Simulation summary

At the r2SCAN level, a substitutional As impurity at the Si site adjacent to a substitutional Ga impurity at the Si site in 4H-SiC (P63mc) (4H stacking, defect charge 0, Si site with 4×C at 1.88 to 1.89 Å plus Si site with 4×C at 1.89 to 1.90 Å) shows a Bader partial charge q on one carbon atom lying 1.2 Å from the defect center of -2.06 e, a mean Bader charge on the 2 C atoms in the lower-valued of 2 groups at 2.5 Å from the defect centre of -2.56 e, a mean Bader charge on the 2 C atoms in the higher-valued of 2 groups at 2.5 Å from the defect centre of -2.28 e, a Bader partial charge q on one silicon atom lying 2.7 Å from the defect center of 2.78 e, a Bader partial charge q on one carbon atom lying 3.3 Å from the defect center of -2.29 e and a Bader partial charge q on one carbon atom lying 3.4 Å from the defect center of -2.55 e.
At the r2SCAN molecular dynamics level, the recoil ejection of CuN from the surface of initially adsorbate-free Cu(111) slab with N added at an areal density of 4.6 nm⁻² (CuN with its shared ligands kicked outward normal to the surface, its Cu bonded to 8 surface Cu and 1 surface N atoms, its N atoms making 3 bonds to surface Cu, Cu 0.27 Å under the uppermost atom, 0.66 nm², 0 K, one run at 8.228 eV recoil, fragment being the kicked atoms carrying any ligands that held on, minus any that split away) shows a m_sph of the departing fragment at t = 12.98 fs of 0.00 μ_B, a m_sph of the departing fragment at t = 25.29 fs of 0.48 μ_B, a m_sph of the departing fragment at t = 40.85 fs of 0.49 μ_B, a m_sph of the departing fragment at t = 61.94 fs of 0.08 μ_B, a m_sph of the departing fragment at t = 87.2 fs of 0.23 μ_B and a m_sph of the departing fragment at t = 118.08 fs of 0.10 μ_B.
At the HSE06 on r2SCAN geometries level, a Ga atom (bonded to 4 O; 3.79 Å from the defect) at an O vacancy with one H 2.4 Å away (charge -1; as H on metal; the missing O was bonded to 3 Ga; the metals nearest to the vacant site are Ga at 1.4 Å, Zn at 2.0 Å, Ga at 2.3 Å, Zn at 3.0 Å and Ga at 3.2 Å) in non-crystalline In–Ga–Zn oxide with [In]:[Ga]:[Zn] = 1:2:1 (remark: such values missed their lab check; a learned potential made the glass; metals trap two of the electrons, and in HSE06 such forms are almost never as stable as charge +1; the sign means little, as η is near 1) shows a ⁷¹Ga NMR quadrupolar coupling parameter C_Q of -10.7 MHz.
According to PBE0-D3(BJ) on r2SCAN+rVV10 geometries, the reaction In-O + NH3 → In-NH2 + H-O of one molecule with one In-O bond in amorphous phase of InGaZnO4 (bond with the minimum transition-state energy among those sampled) (remark: barely checked against measurements; a learned potential made the glass; probably about 0.2 eV too low, to judge by coupled cluster on molecules; the search is unsure in glasses with a metal; includes the molecule's move from another atom, where it may react more easily) has an energy barrier relative to the most stable pre-reaction complex at the bond of 0.34 eV.
According to HSE06 ΔSCF on r2SCAN geometries, non-crystalline In–Ga–Zn oxide with [In]:[Ga]:[Zn] = 1:4:1 (non-defective cell, melt-quench realization 8) (remark: such values missed their lab check; a learned potential made the glass) has an offset of the average oxygen 1s minus indium 3d binding-energy difference from the crystalline In2O3 value of 0.22 eV, a Δ[EB(O 1s) − EB(Ga 2p)] (mean binding energies, relative to crystalline β-Ga2O3) of -0.18 eV and an offset of the average oxygen 1s minus zinc 2p binding-energy difference from the crystalline ZnO value of -0.10 eV.
At the HSE06 level, an O atom (bonded to 1 Si at 1.69 Å and 3 Hf at 2.31 to 2.53 Å; 4.6 Å from the defect's centre; 1.1 Å into the amorphous HfO2 from the SiO2/HfO2 interface nearest the channel's upper face) at an O vacancy (charge +2; 0.1 Å into the amorphous SiO2 from the SiO2/HfO2 interface nearest the channel's upper face) in a stack of HfO2/SiO2 on a (001)-oriented silicon substrate (remark: one small model of the interface; includes a wider rearrangement of the stack) shows an O IAO charge (ground state) of -0.90 e.
At the r2SCAN+rVV10 level, the band of the C-C stretch of CH bonded to two C and Ru (mixed with the bend of CH bonded to two C and Ru; 3 modes per cell) at the reacting site before the step O-H* + O-Ru(EtCp)* → (O)2Ru* + EtCpH (earlier: Ru(EtCp)(dmpd) binds at O-H and loses dmpd as Hdmpd; dmpd = 2,4-dimethylpentadienyl) on OH-terminated amorphous SiO2 (4.1 OH nm⁻²) (cell area 1.5 nm²) (remark: such values missed their lab check in r2SCAN+rVV10; one small patch, and a learned potential made the glass) shows a harmonic vibrational frequency (intensity-weighted average) of 1395 cm⁻¹ and a harmonic wavenumber with deuterium substituted for hydrogen of 1332 cm⁻¹.
According to CCSD(T)//ωB97X-D3(BJ), the gas-phase ion-pair formation e⁻ + SnCl3(NMe2) → SnCl2(NMe2)⁺ + Cl⁻ + e⁻ (remark: not checked against measurements) has a thermodynamic threshold (T = 0 K) of 7.71 eV.
According to ωB97M-V with measured sublimation enthalpies and rev-vdW-DF2's formation energy of the solid, the reaction of 5 Ti(N(CH3)2)4 with 9 SiH2Cl2, both gaseous, to give solid Ti5Si3 plus 6 SiHCl3, 20 CH3NCH2 and 16 H2 in the gas phase (remark: this method missed its lab check) has a ΔrH(298 K) of 19.76 eV.
At the r2SCAN on r2SCAN+rVV10 geometries level, a free-standing slab model of the (101) surface of polar orthorhombic Pmn2_1 HfO2 containing 6 cation layers (Miller indices referred to the 3.4 × 5.1 × 3.8 Å cell, 1 H2O per face per 26 Å² surface cell, face labels follow the polarization of the film as cut) (remark: not checked against measurements) shows an energy of the parent bulk crystal relative to the bulk monoclinic (P21/c) phase of 125.0 meV per cation.
According to PBEsol (partly with r2SCAN force constants) + T-matrix and Boltzmann transport, a substitutional Ge impurity at the Zr site in monoclinic ZrO2 (charge state 0, defect concentration 1×10²⁰ cm⁻³, T = 300 K, within the RTA) (remark: the same calculation in r2SCAN missed its lab check; the host's anharmonic force constants fit less well than usual) has an upper cutoff frequency for 50% of the cumulative phonon thermal conductivity of 2.7 THz and a phonon mean free path Λ corresponding to a normalized cumulative thermal conductivity of 50% of 27 nm.
At the r2SCAN level, C trapped at a vacancy of Si in Mo3Si (Pm-3n) (C next to 6 Mo, including the vacancy's formation, C taken from CH4 with release of H2, removed Si referred to the pure element) (remark: not checked against measurements) shows an energy of solution ΔE_sol (ZPE not included) of 6.04 eV and a ZPE-corrected solution energy of 5.42 eV.
According to CCSD(T)//ωB97X-D3(BJ), the gas-phase dissociative electron attachment e⁻ + GaMe3(NHMe2) → GaMe2(NHMe2)⁻ (as loosely held pieces) + CH3 (remark: not checked against measurements) has a thermodynamic threshold (T = 0 K) of 2.82 eV.
According to binary-encounter-Bethe (BEB) theory on G0W0 levels//ωB97X-D3(BJ), gaseous PBr (name: phosphorus monobromide) (remark: not checked against measurements) has an electron ionization (EI) cross-section peak energy of 58 eV.
At the optB88-vdW//rev-vdW-DF2 level, the reaction Si2Cl6* → SiCl2SiCl3* + Cl* on Si-terminated CoSi2(111) precovered with 2.7 (EtCp) per nm² (1.49 nm² cell) (remark: the same calculation in rev-vdW-DF2 missed its lab check on clean surfaces' barriers; the barrier may be too high, as the path starts above the reactants' lowest state; the layer rearranges into a higher form than its reference, and a lower one may exist; the barrier may be too low, as DFT didn't follow the whole path) shows an ETS − EIS, with the adsorbed reactant as initial state of 1.58 eV and an Ea,app (from the gas-phase reactant) of 0.96 eV.
According to HSE06, Hf on Al's site next to a vacancy of Al in α-Al2O3 (R-3c) (charge +2, spin 2, about C1 symmetry, nucleus: Al with 6 O at 1.82 to 1.95 Å, 1.95 Å from the atom with the most spin, mean of 2 alike) (remark: the ground state is unsure; the isotropic part lacks core polarization) has an isotropic hyperfine parameter a for ²⁷Al of -8.94 MHz and a ²⁷Al anisotropic hyperfine constant b (A∥ = a + 2b) of -0.35 MHz.
At the PBEsol on r2SCAN geometries level, interstitial Re in amorphous Ta50C25N25 (largest-void insertion with ionic relaxation, mean of the per-site values) (remark: not checked against measurements; a learned potential made the glass; the glass settled further at some sites) shows a heat of solution relative to bulk Re of 0.39 eV.
According to PBEsol on rescaled r2SCAN geometries, a free-standing 0.72 nm thick (0001) film of TaN (P-6m2) (5 atomic layers, both faces Ta-terminated, with 6.7 H atoms/nm² adsorbed in an ordered layer on the top face, 300 K, current along [1-100]) (remark: not checked against measurements; functionals differ widely on its moments) has a width-normalised ballistic conductance for a chemical potential shift of -0.2 eV of 6.24 G₀/nm, a width-normalised ballistic conductance for a chemical potential shift of -0.1 eV of 5.53 G₀/nm, a width-normalised ballistic conductance for a chemical potential shift of +0.1 eV of 4.28 G₀/nm and a width-normalised ballistic conductance for a chemical potential shift of +0.2 eV of 3.83 G₀/nm.
At the DD-PBE0 on HSE06 geometries level, Mg on Al's site next to a vacancy of N in wurtzite AlN (P63mc) (charge -1, spin 1/2, about Cs symmetry, nucleus: Al with 3 N at 1.90 to 1.94 Å, 3.12 Å from the atom with the most spin, mean of 2 alike) shows an e²qQ/h of ²⁷Al of 5.44 MHz and an atomic spin population (Voronoi partitioning) of 0.134 electrons.
At the LAK on r2SCAN geometries level, an O atom (bonded to 2 In and 2 Zn; 3.68 Å from the defect) at interstitial H (charge +1; as a hydroxyl; nearest metals Zn at 2.5 Å, Zn at 2.5 Å, Zn at 2.7 Å, Zn at 2.7 Å and In at 2.8 Å) in a-In-Zn-O (cation ratio In:Zn = 1:2) (remark: such values missed their lab check; a learned potential made the glass) shows a ¹⁷O quadrupolar coupling constant C_Q of 2.55 MHz.
At the r2SCAN+rVV10//rev-vdW-DF2 level, the elementary step SiH3N(CH3)2* ⟶ N(CH3)2* + SiH3* on TaSi2(10-12) (Si termination) precovered with 7.9 CH3O/nm² (surface cell area 1.53 nm²) (remark: the same calculation in rev-vdW-DF2 missed its lab check on clean surfaces' barriers; the surface itself rearranges; the layer rearranges into a lower form than its reference; an adsorbed state may be short-lived; it may split as it lands; the layer has a lower arrangement that the search missed; counts from the reactant's rearranged layer; the top may be too high, as its layer is in a higher form than the reactant's; the search may have missed a lower arrangement of the layer; may include a further rebuilding of the surface; only an estimate, as no saddle converged) shows an ETS − EIS, with the adsorbed reactant as initial state of 1.08 eV.
According to DD-RSH-CAM, a substitutional Sr impurity at the Ga site in Ga3AlP4 (P-43m) (atomically ordered alloy) (remark: this method missed its lab check) has a trap level Et − Ev (0/-) of 0.70 eV and a trap depth Ec − Et (0/-) of 1.67 eV.
According to r2SCAN+rVV10//rev-vdW-DF2, the splitting of surface-bound CH3NH into surface-bound CH3N and one hydrogen adatom on the molybdenum/silicon-terminated (110) face of tetragonal MoSi2 (remark: the same calculation in rev-vdW-DF2 missed its lab check) has an ETS − EIS, with the adsorbed reactant as initial state of 1.02 eV.
At the HSE06 level, V_O in a-In-Si-O (In:Si = 5:1) (O site coordinated to 4 In, mean of 7 sites) (remark: a learned potential made the glass; not checked against measurements) shows a minimum activation energy for a single vacancy jump, charge state +2 of 0.57 eV.
According to r2SCAN, GeTe (R3m) (polar rhombohedral structure, in compression along [2-1-10], other stresses relaxed) has a ΔV/V0 at a compressive strain of 0.8% of -0.3 %, a ΔV/V0 at a compressive strain of 2% of -0.6 %, a ΔV/V0 at a compressive strain of 4% of -0.6 %, a ΔV/V0 at a compressive strain of 6% of -0.4 %, a ΔV/V0 at a compressive strain of 8% of 0.1 % and a ΔV/V0 at a compressive strain of 10% of 0.6 %.
According to RPBE on rescaled PBEsol geometries, a suspended 0.87 nm diameter [110]-oriented nanowire of Co (Fm-3m) (14-atom repeat unit) (remark: a lower magnetic state may have been missed) has a maximum atomic magnetic moment of 1.85 μ_B, a min. on-site moment μ_min (negative if antiparallel to μ_max) of 1.72 μ_B and a sum of local magnetic moments per 14-atom cell of 24.92 μ_B.
According to r2SCAN, Sn-doped polar orthorhombic ZrO2 (Pca2₁) with Sn on 6.25% of cation sites ((001) thin film under -2% biaxial strain, one quasirandom Zr30Sn2O64 supercell) (remark: not checked against measurements) has a cell parameter a of 5.191 Å, a b-axis lattice constant of 4.966 Å and a c-axis lattice parameter of 5.160 Å.
At the HSE06 level, Bi on Si's site next to interstitial N in diamond cubic Si (Fd-3m) (net spin 1 μB at charge +1 and 0 μB at charge 0) (remark: such values missed their lab check) shows a structural relaxation energy of the q = +1 state from the atomic positions of the q = 0 state of 0.31 eV, a Huang–Rhys factor in charge state +1, starting from the geometry of charge state 0 of 35, an accepting-mode phonon energy ħΩ for charge state +1, along the +1/0 configuration coordinate of 9 meV, a structural relaxation energy of the q = 0 state from the atomic positions of the q = +1 state of 0.42 eV, a Huang–Rhys factor in charge state 0, starting from the geometry of charge state +1 of 21 and an accepting-mode phonon energy ħΩ for charge state 0, along the +1/0 configuration coordinate of 20 meV.
At the rev-vdW-DF2 + harmonic transition-state theory level, inward diffusion of N at the stepped Ru(10-15) surface (1.0 N atoms/nm², from its most stable site on the surface to that up to 2.15 Å deep) (remark: this method missed its lab check) shows a log10 k (k in s⁻¹) at 200 °C of -5.0, a log10 k (k in s⁻¹) at 300 °C of -1.8 and a log10 k (k in s⁻¹) at 400 °C of 0.4.
At the r2SCAN level, one Y atom dissolved in the fluorosilicate dielectric (SiOF) with 7% F (charge state q = +2, lowest-energy site per supercell, averaged over supercells) (remark: this method missed its lab check; the glass is a bond-switching model) shows a dNN of Y of 2.34 Å.
At the r2SCAN on r2SCAN+rVV10 geometries level, a surface Ga atom (bonded to 3 O, and to C of the adsorbate; 0.1 Å above the adsorbate-free surface's top heavy atom) beside reacted ZnEt2 (split into C2H5Zn (on Ga and O) and C2H5 (on Ga)) on adsorbate-free β-Ga2O3(010) (surface coverage 0.73 nm⁻²) (remark: the surface is metastable, as it has a lower form; other products may be lower) shows a ground-state q_Bader(Ga) of 1.67 e and a final-state Bader charge of Ga, including the core-hole charge of 2.02 e.
At the binary-encounter-Bethe (BEB) theory on G0W0 levels//ωB97X-D3(BJ) level, gaseous SeF3 (name: selenium trifluoride) (remark: not checked against measurements) shows an electron ionization (EI) cross-section peak energy of 104 eV.